{"compound": "Sc₂O₂S", "space_group": "P3̄m1", "method": "Meep, on r2SCAN with the gap of HSE06", "wire-grid polarizer extinction ratio at 193 nm [dB]": 35.0, "193 nm transmittance as a wire-grid polarizer [%]": 19}